| Compound | Symmetry | Functional | Theoretical band gap [eV] |
|---|---|---|---|
| AsTlF6 | R-3 | HSE | 2.12 |